SrSeF [Immm, No. 71] was studied in DFT (r2SCAN), where its plasma frequency equals 0.83 eV, its rms Fermi velocity equals 2.80 ×10⁵ m/s, its resistivity times mean free path equals 249 ×10⁻¹⁶ Ω m², its lowest plasma frequency equals 0.06 eV, its highest plasma frequency equals 1.37 eV and its resistivity times mean free path along best axis equals 101 ×10⁻¹⁶ Ω m².